Calculations on orthorhombic GaZn<sub>2</sub>AgBa (Imm2, orthorhombic) (under an applied pressure of 2 GPa) with r²SCAN yield a longest center-to-vertex distance in the Ag coordination polyhedron of 2.640 Å and a ΔV/V of -3.480 %. With PBEsol, we obtain for CaCu2Sn (R-3m) (remark: without LO-TO splitting) a highest optical phonon frequency at Γ of 209 1/cm.